Calculated properties

Calculations on MgMn5O8 (space group I-4m2) with r2SCAN+U yield a magnetic moment of 0.36 μ_B/atom. With r2SCAN+U, we obtain for orthorhombic CrVO4 a magnetic moment of 0.00 μ_B/atom. With DFT (r2SCAN), we obtain for the lithium lanthanum molybdenum oxide LiLaMo2O8 (space group I-4, no. 82) a magnetic moment of 0.00 μ_B/atom. Calculations on the mercury scandium oxide HgSc2O4 (space group Fd-3m, no. 227) with DFT (PBE) yield a magnetic moment of 0.00 μ_B/atom. With r2SCAN+U, we obtain for Co2O(PO4) (space group P4122, no. 91) a magnetic moment of 0.00 μ_B/atom. Calculations on the potassium chromium hydride KCr2H5 (space group Imm2, no. 44) with DFT (r2SCAN) yield a magnetic moment of 0.06 μ_B/atom. With DFT (r2SCAN), we obtain for CaCu2Te2 (space group P-3m1) a magnetic moment of 0.00 μ_B/atom. With DFT (r2SCAN), we obtain for the niobium iron cobalt boride Nb2FeCoB2 (space group Pmc21, no. 26) a magnetic moment of 0.50 μ_B/atom. With r2SCAN+rVV10, we obtain for AlSi2O5(OH) (space group P-1) a magnetic moment of 0.00 μ_B/atom. With DFT (r2SCAN), we obtain for Li2BaTiO4 (space group Ama2) a magnetic moment of 0.00 μ_B/atom. With r2SCAN+rVV10, we obtain for NbI3Br (space group P21/c) a magnetic moment of 0.00 μ_B/atom. Calculations on the sodium palladium fluoride NaPdF6 (space group R-3, no. 148) with DFT (r2SCAN) yield a magnetic moment of 0.12 μ_B/atom. With DFT (r2SCAN), we obtain for the calcium magnesium nickel boride CaMg2Ni7B2 (space group R-3m, no. 166) a magnetic moment of 0.00 μ_B/atom. With r2SCAN+rVV10, we obtain for SnSeS (space group P63mc, no. 186) a magnetic moment of 0.00 μ_B/atom. Calculations on RbTl2WO3F3 (space group R3, no. 146) with r2SCAN+rVV10 yield a magnetic moment of 0.00 μ_B/atom. Calculations on the magnesium nickel iron oxide Mg3NiFe2O8 (space group R-3m, no. 166) with r2SCAN+U yield a magnetic moment of 0.00 μ_B/atom.